Calculated properties

| Crystal | Symmetry | Case | Theory | Remark | Mean lattice thermal conductivity at 60 K by the Boltzmann equation in HSE06 [W/(m K)] | Lattice thermal conductivity in its worst direction at 60 K by the Boltzmann equation in HSE06 [W/(m K)] | Ratio of the best direction's lattice thermal conductivity to the worst's at 60 K by the Boltzmann equation in HSE06 |
|---|---|---|---|---|---|---|---|
| Nb3N2 | Immm, orthorhombic | temperature: 60 | Boltzmann equation in the hybrid HSE06 | without scattering by electrons; metallic, and in good metals electrons carry most of the heat; the lattice part leaves out scattering by electrons, so may be too high | 184.99 | 156.69 | 1.31 |